First-principles data

## LaLiIn (#194)
r²SCAN results
density of states within about 0.2 eV of the Fermi level: 0.821 states/eV per atom

## Ag₂Te₃ (#166)
LDA+SOC results
density of states within about 0.2 eV of the Fermi level: 0.591 states/eV per atom

## ZnSe₂ (zinc diselenide) (#225)
r²SCAN results
density of states within about 0.2 eV of the Fermi level: 0.561 states/eV per atom
mean Fermi velocity: 9.266 10⁵ m/s

## HgCu₂SbS₄ (#121)
N12 results
density of states within about 0.2 eV of the Fermi level: 0.417 states/eV per atom

## Sc₅As₄Te (#71)
vdW-DF results
density of states within about 0.2 eV of the Fermi level: 0.229 states/eV per atom

## BaZrAs₂ (#194), -1% (10-10) biaxial strain
HSE results
density of states within about 0.2 eV of the Fermi level: 0.098 states/eV per atom

## Ta₃Nb₂Rh (#123), +0.75% (001) biaxial strain
GGA-PBEsol results
density of states within about 0.2 eV of the Fermi level: 0.817 states/eV per atom
energy relative to the unstrained cell: 1.653 meV/atom
mean in-plane stress, positive in tension: 2.397 GPa

## Ta3W2Mo4 (P-3m1)
optPBE-vdW results
remark: doubtful
density of states within about 0.2 eV of the Fermi level: 0.511 states/eV per atom